DFT results

## hexagonal NaSc18S21 (P-62m, #189)
r²SCAN+rVV10 results
mean surface energy of the equilibrium morphology: 0.56 J/m2
area fraction of the dominant facet family in the Wulff shape: 64 %
ECS flatness: 3.34
elongation of the equilibrium crystal habit: 1
equilibrium morphology sphericity: 0.70
formation energy of a 5-nanometer particle: -1.990 eV/atom